clinopyroxene magnesium metagermanate (C2/c), Au substitutional on Mg (AuMg) (site 1 of 2), site fraction 1/8
functional: PBEsol
net μ_spin per cell: 1 μB
largest atomic spin magnetic moment: 0.498 μB

rock-salt quicklime, Sc substitutional on Ca (ScCa), Sc doping level: 12.5%
functional: r²SCAN
lattice parameter along the a axis: 4.738 Å
⟨d⟩ from the doped site to its 6 NNs: 2.262 Å
change in cell volume per atom: -3.490 %

hexagonal Cu₂Ga₂YZr(11-20) slab (P-6m2), 8.5 Å thick film
functional: PBEsol
electronic density of states near the Fermi level (within about 0.2 eV): 0.997 states/eV per atom

tetragonal Ge₃Si₃VW₂(1 1 0) slab (I4mm), 9.1 Å thick film
functional: HSE06
electronic density of states near the Fermi level (within about 0.2 eV): 0.425 states/eV per atom

SnGe11 (R3), Si substituting for Sn, 1 in 4
functional: BEEF-vdW
remark: doubtful: it includes the strain energy of another functional's geometry
ΔE_sub: -0.06 eV

cubic Ca₆Se₈Zr (Fm-3m), neutral antisite Zr on the Ca sublattice (ZrCa), 30-site supercell, all Δμ = 0 relative to the elemental phases
functional: r²SCAN
ΔE_f: 2.65 eV

tetragonal GaGePt₂Sr (P4/nmm)
functional: r²SCAN
lattice parameter along the a axis: 4.359 Å
c lattice constant: 10.38 Å

Ti3FeN (Cmcm)
functional: PBEsol
electronic density of states near the Fermi level (within about 0.2 eV): 0.781 states/eV per atom
G_H: 103.6 GPa
isotropic Young's modulus in the Voigt–Reuss–Hill (VRH) scheme: 266.0 GPa
Hill-averaged Poisson ratio: 0.284
longitudinal acoustic velocity (polycrystalline average): 7.704 km/s
v_t (polycrystal): 4.234 km/s

trigonal Ba₂SnTe₃(11-20) slab (P-3m1), 11.9 Å thick film
functional: HSE06
CBM depth below vacuum: 2.55 eV

orthorhombic AgBa₂O₃ (Immm), Sb substitutional on Ag (SbAg), site fraction 1/5
functional: HSE06
ΔE_sub: -2.59 eV

tetragonal FeS₄Sc₂ (I4₁/amd), Cd substitutional on Fe (CdFe), site fraction 1/4
functional: r²SCAN
remark: doubtful: the average over energy may be far from the value at the Fermi level itself, and can even change the other way
electronic density of states near the Fermi level (within about 0.4 eV): 0.141 states/eV per atom
spin polarization near E_F: -95.20 %

triclinic RuSe₄W₂(0 0 1) slab (P-1), 13.4 Å thick film
functional: PET-OMAD-S (machine-learned potential)
specific surface energy: 0.20 J/m2

monoclinic O₄TiV(0 1 0) slab (P2₁/m), 7.3 Å thick film
functional: HSE06
specific surface energy: 0.51 J/m2

In₂La₆N, (111)-cut slab, roughly 12 angstroms thick, using the ordered phase's crystallographic axes
functional: HSE03
remark: doubtful: this k-mesh is coarse for a metal
vacuum work function: 3.09 eV

rhombohedral Cd₇S₂Te₅ (R3m)
functional: PBEsol
calculated gap between the highest occupied and lowest unoccupied levels: 0.124 eV

hexagonal Ca₆FeN₅ (P6₃/mcm), neutral native N interstitial (Nᵢ), 24-site supercell, all Δμ = 0 relative to the elemental phases
functional: PET-OMat-S (machine-learned potential)
ΔE_f: -0.03 eV

cubic barium oxide (F-43m)
functional: MACE-MPA-0 (machine-learned potential)
cell volume per atom: 27.5 Å^3/atom

monoclinic GaIn₆Sn₂ (C2/m)
functional: PBEsol
remark: without LO-TO splitting
ω_max(Γ): 129 1/cm

trigonal Cu₂Pt(10-10) slab (P-3m1), 6.9 Å thick film
functional: HSE06
remark: doubtful: it includes the strain energy of another functional's geometry
specific surface energy: 1.83 J/m2

tetragonal FeNb₁₄W (P4/mmm)
functional: r²SCAN+rVV10
electronic density of states near the Fermi level (within about 0.4 eV): 1.112 states/eV per atom

tetragonal Ag₄Al₃Sr₂Zn (P-4m2)
functional: LDA
electronic density of states near the Fermi level (within about 0.4 eV): 0.544 states/eV per atom

cubic Co₄GaSe₈(0 0 1) slab (F-43m), 15.0 Å thick film
functional: r²SCAN
vacuum work function: 5.38 eV

Pt9ZnIn2 (P4/mmm), neutral Pt-on-In antisite, 24-atom cell, from the pure elements
functional: PBEsol
ΔE_f: 1.79 eV

orthorhombic LaLiSn₂ (Cmcm)
functional: SevenNet-l3i5 (machine-learned potential)
cell volume per atom: 25.6 Å^3/atom